Calculated properties

Q: What does MGGAC give for Ir3V (Pm-3m) (+1.5% strain applied along the [001] axis)?
A: The DOS near EF (about ±0.2 eV) is 0.454 states/eV per atom and the Fermi-surface average of vF is 5.341 10⁵ m/s.

Q: What does HSE12 give for In2AuSc3 (P4/mmm)?
A: The computed electronic band gap is 0.00 eV.

Q: What does PET-MAD-S 1.6 (machine-learned potential) give for CdMg4Te5 (R3m)?
A: The Hill shear modulus is 12.10 GPa, the Hill Young's modulus EH is 32.62 GPa, the c11 is 55.66 GPa, the c12 is 27.73 GPa, the c13 is 24.02 GPa and the c33 is 59.84 GPa.

Q: What does evGW@r2SCAN give for Li3AsSe3S (Cm) (on the lattice of Li3SbSe3S)?
A: The computed electronic band gap is 3.71 eV.

Q: What does LDA give for MoWNbTa (P4mm)?
A: The V/N is 16.0 Å^3/atom.

Q: What does PBEsol give for AgYNa2IBr5 (P1)?
A: The density ρ is 3.996 g/cm³ and the lattice constant a is 7.296 Å.

Q: What does PBEsol give for Pd3Si2 (R-3m)?
A: The min. optical phonon freq. at Γ (imag. as negative) is 64.35 cm-1.

Task: estimate the rVV10 result for MnBaAs (P4/nmm).
Answer: DOS near EF (about ±0.2 eV) 0.689 states/eV per atom, electron spin polarization in an energy window around EF -38.20 % and maximum atom-resolved spin moment 2.012 μB

Task: estimate the MS0 result for CuNiIr (I4mm) (at p = 2.5 GPa).
Answer: DOS near EF (about ±0.2 eV) 1.137 states/eV per atom and Fermi-surface average of vF 3.074 10⁵ m/s

Task: estimate the r²SCAN result for NaAgCdSiS2Se2 (P1).
Answer: lattice constant a 5.597 Å, length of lattice vector b 5.675 Å, cell length c 7.207 Å, density ρ 4.155 g/cm³ and mean NN distance 2.346 Å

Task: estimate the PBEsol result for sodium bismuth sulfide (R-3m) (at the lattice parameters of NaBiSe2).
Answer: min. optical phonon freq. at Γ (imag. as negative) 63.08 cm-1, orientationally averaged electronic relative permittivity εr,∞ 8.468 and directionally averaged long-wavelength refractive index 2.910

Task: estimate the HSE06+D3(BJ) result for Al2CdZnBr8 (P1).
Answer: formation enthalpy -1.23 eV/atom